Simulation summary

We ran r2SCAN+rVV10 on the reaction GeH4(g) → GeH3* + H* (dissociative adsorption; GeH3 goes to the Ge rest atom and H to the Ge adatom) at an adatom and the nearest rest atom (bare Ge and bare Ge) on clean Ge(111)-2×2 with adatoms (1.66 nm² cell) (remark: not checked against measurements) and found that its pre-reaction adsorption energy, negative when bound is -0.27 eV and its reaction energy relative to the separated reactants is -1.05 eV.